DFT results

formula  symmetry  case  functional  remark  ⁶⁷Zn principal hyperfine coupling constant (smallest in magnitude) [MHz]  zinc-67 hyperfine interaction along the principal axis of intermediate coupling strength [MHz]  principal component of A(⁶⁷Zn) with the largest absolute value [MHz]
wurtzite ZnO  P6₃mc  Ag_Zn–v_O, charge 0, spin 1/2, about Cs symmetry, nucleus: Zn with 3 O at 1.94 to 1.95 Å, 2.77 Å from the atom with the most spin, mean of 2 alike  HSE06  this charge is never the stable one; the isotropic part lacks core polarization  64.6  65.0  84.3